DFT results

| compound | symmetry | case | method | formation energy E_f [eV] |
|---|---|---|---|---|
| trigonal ordered Sn0.25Ge0.75 | P3m1 | V(Ge)^0 defect (next to 4 Ge), 36-atom supercell, Ge-rich conditions | DFT-LDA | 1.05 |